The (010) surface of MgCdZn2O4 in Amm2 (7.9 Å film) was studied in PBE+D3, where its ionisation energy equals 5.55 eV.